Calculated properties

Formula & Symmetry & experiment & Functional & Result \\
\hline
Fr2ZnF4 & I4/mmm & - & r2SCAN shifted to the HSE06 gap & long-wavelength refractive index 1.61; high-frequency dielectric constant ε$_∞$ 2.58; n at 589 nm 1.62; long-wavelength birefringence 0.003; birefringence Δn at 589 nm 0.003; Abbe number V$_d$ 74 \\
C$_7$H$_8$MnN$_4$O$_3$ & P$\bar{1}$, triclinic & - & r2SCAN+rVV10 shifted to the HSE06 gap & long-wavelength refractive index 1.86; high-frequency dielectric constant ε$_∞$ 3.48; n at 589 nm 1.93; long-wavelength birefringence 0.523; birefringence Δn at 589 nm 0.607; Abbe number V$_d$ 15 \\
AcAlTeO$_6$ & P$\bar{3}$1c, trigonal & - & r2SCAN shifted to the HSE06 gap & long-wavelength refractive index 1.81; high-frequency dielectric constant ε$_∞$ 3.29; n at 589 nm 1.84; long-wavelength birefringence 0.007; birefringence Δn at 589 nm 0.008; Abbe number V$_d$ 53 \\
Y$_3$VO$_7$ & C222$_1$, orthorhombic & - & r2SCAN shifted to the HSE06 gap & long-wavelength refractive index 2.21; high-frequency dielectric constant ε$_∞$ 4.87; n at 589 nm 2.33; long-wavelength birefringence 0.048; birefringence Δn at 589 nm 0.061; Abbe number V$_d$ 12 \\
Cs$_4$UGe$_8$O$_{20}$ & P2$_1$/c, monoclinic & - & r2SCAN+U shifted to the HSE06 gap & long-wavelength refractive index 1.71; high-frequency dielectric constant ε$_∞$ 2.91; n at 589 nm 1.73; long-wavelength birefringence 0.031; birefringence Δn at 589 nm 0.035; direct absorption onset at α = 1 μm⁻¹ 5.00 eV \\
Sr$_2$TiSnO$_6$ & C2/m, monoclinic & - & r2SCAN shifted to the HSE06 gap & long-wavelength refractive index 2.04; high-frequency dielectric constant ε$_∞$ 4.15; n at 589 nm 2.09; long-wavelength birefringence 0.013; birefringence Δn at 589 nm 0.013; Abbe number V$_d$ 29 \\
lammerite (Cu$_3$(AsO$_4$)$_2$) & P2$_1$/c, monoclinic & refractive index = 1.9 (lammerite, at 589 nm) & r2SCAN shifted to the HSE06 gap & long-wavelength refractive index 1.94; high-frequency dielectric constant ε$_∞$ 3.76; n at 589 nm 1.99; long-wavelength birefringence 0.045; birefringence Δn at 589 nm 0.055; Abbe number V$_d$ 23 \\
La$_2$OTe$_2$ & Ibam, orthorhombic & - & r2SCAN+rVV10 shifted to the HSE06 gap & long-wavelength refractive index 2.78; high-frequency dielectric constant ε$_∞$ 7.71; n at 589 nm 3.11; long-wavelength birefringence 0.061; birefringence Δn at 589 nm 0.233; direct absorption onset at α = 1 μm⁻¹ 1.93 eV \\